{"formula": "baddeleyite-type HfO2", "case": "Ba-F pair (Ba(Hf)–F(i)), charge 0, spin 1/2, about C1 symmetry, nucleus: Ba with 1 F at 2.40 Å and 7 O at 2.41 to 2.70 Å, part of the defect, 2.43 Å from the atom with the most spin", "xc": "DD-PBE0 on HSE06 geometries", "remark": "a lower, rearranged state exists", "¹³⁷Ba nuclear quadrupole coupling constant [MHz]": 95.6, "Voronoi spin population of the atom [electrons]": 0.036}